Relaxed structures from a DFT study of the reaction Sc(Me-amd)Cp2* → ScCp2* + Me-amd* on Al/Sc-terminated Al3Sc(111) precovered with 2.0 (Cp) per nm²

They can include metastable forms and reference structures, such as a clean host or a free molecule. Learned potentials proposed many of the starting structures, and made any amorphous part.

A slab (Al84C20H20Sc28), relaxed in rev-vdW-DF2 with the first 56 atoms held:
152
Lattice="15.3199 0 0 -7.66 13.2674 0 0 0 27.5" pbc="T T F"
Sc 0 0 6
Al 7.66 0 6
Al 2.736 0.948 6
Al 10.396 0.948 6
Sc 5.471 1.895 6
Al 13.131 1.895 6
Al 0.547 2.843 6
Al 8.207 2.843 6
Al 3.283 3.791 6
Sc 10.943 3.791 6
Al -1.641 4.738 6
Al 6.019 4.738 6
Sc 1.094 5.686 6
Al 8.754 5.686 6
Al -3.83 6.634 6
Al 3.83 6.634 6
Al -1.094 7.581 6
Sc 6.566 7.581 6
Al 1.641 8.529 6
Al 9.301 8.529 6
Sc -3.283 9.477 6
Al 4.377 9.477 6
Al -0.547 10.424 6
Al 7.113 10.424 6
Al -5.471 11.372 6
Sc 2.189 11.372 6
Al -2.736 12.32 6
Al 4.924 12.32 6
Al 6.019 0.316 8.364
Al 13.678 0.316 8.364
Al 1.094 1.264 8.364
Sc 8.754 1.264 8.364
Al 3.83 2.211 8.364
Al 11.49 2.211 8.364
Sc -1.094 3.159 8.364
Al 6.566 3.159 8.364
Al 1.641 4.107 8.364
Al 9.301 4.107 8.364
Sc 4.377 5.054 8.364
Al 12.037 5.054 8.364
Al -0.547 6.002 8.364
Al 7.113 6.002 8.364
Al 2.189 6.95 8.364
Sc 9.848 6.95 8.364
Al -2.736 7.897 8.364
Al 4.924 7.897 8.364
Sc 0 8.845 8.364
Al 7.66 8.845 8.364
Al -4.924 9.793 8.364
Al 2.736 9.793 8.364
Al -2.189 10.74 8.364
Sc 5.471 10.74 8.364
Al 0.547 11.688 8.364
Al 8.207 11.688 8.364
Sc -4.377 12.636 8.364
Al 3.283 12.636 8.364
Al 4.347 0.625 10.746
Sc 12.037 0.643 10.719
Sc 2.194 2.534 10.731
Al 12.61 3.489 10.734
Al -0.015 4.418 10.735
Sc 7.663 4.424 10.735
Al 10.393 5.412 10.749
Sc -2.187 6.313 10.728
Al 0.523 7.303 10.75
Sc 3.285 8.214 10.706
Sc 8.755 10.113 10.703
Al -0.539 1.581 10.811
Al 7.143 1.576 10.763
Al 9.814 2.499 10.77
Al 4.913 3.518 10.75
Al 2.78 5.366 10.76
Al 5.484 6.33 10.825
Al 8.202 7.271 10.82
Al -4.373 8.201 10.784
Al -1.646 9.146 10.753
Al 6.034 9.147 10.79
Al 1.112 10.128 10.785
Al -3.85 11.085 10.802
Al 3.808 11.066 10.785
Sc -1.127 12.008 10.803
Al 6.579 12.03 10.789
Al 1.636 12.947 10.843
Al -6.029 12.958 10.834
Sc 5.467 1.918 13.036
Sc 10.944 3.82 13.033
Sc 1.092 5.69 13.03
Al 4.44 9.518 13.03
Al -0.494 10.288 12.993
Al 7.072 10.479 13.048
Al 4.923 12.261 13.029
Al 2.822 0.926 13.136
Al 13.081 2.025 13.097
Al 0.511 2.966 13.09
Al 5.937 4.687 13.138
Al 8.863 5.694 13.116
Al 1.6 8.451 13.12
Al 9.389 8.519 13.096
Al 7.647 0.132 13.163
Al 10.369 1.034 13.185
Al 3.785 6.581 13.158
Al -1.065 7.555 13.222
Sc -3.252 9.501 13.233
Al -5.448 11.392 13.159
Al 8.208 2.868 13.302
Al 3.278 3.805 13.287
Al -1.638 4.741 13.269
Al -3.827 6.643 13.281
Al -2.768 12.381 13.445
Sc 15.261 0.097 13.505
Sc 6.594 7.58 13.544
Sc 2.178 11.348 13.572
H -2.023 9.223 15.426
H -1.388 11.843 15.513
C 14.182 1.11 15.609
C 0.235 1.498 15.625
C -2.723 10.041 15.62
C -2.409 11.459 15.552
H 13.332 1.789 15.675
H 0.606 2.52 15.69
C 7.518 6.634 15.713
C 7.788 8.032 15.739
C 2.247 10.008 15.737
C 6.47 12.964 15.74
C 1.019 0.325 15.767
H 8.26 5.84 15.782
C 6.109 6.459 15.768
C 5.507 7.746 15.819
H 8.771 8.493 15.809
C 6.546 8.715 15.811
H 2.335 8.925 15.788
H 0.04 10.291 15.849
C 1.027 10.736 15.766
C 3.315 10.942 15.803
C 1.342 12.119 15.839
C 7.801 12.477 15.83
H 2.097 0.29 15.884
H 5.585 5.51 15.863
H 6.421 9.788 15.926
H 4.366 10.682 15.886
C 2.759 12.247 15.857
H 5.565 12.377 15.864
H 4.446 7.942 15.95
H 8.098 11.445 15.991
H 0.636 12.937 15.967
H 3.306 13.178 15.988
C -3.962 9.907 16.251
C -3.455 12.135 16.268
H -4.455 8.96 16.47
H -3.477 13.209 16.453
C -4.41 11.2 16.651
H -5.326 11.409 17.197
